DFT (LDA) run on LiAuF6 [R-3], +1.6% biaxial strain in the (0001) plane (remark: without LO-TO splitting) finished: top optical phonon = 619 cm⁻¹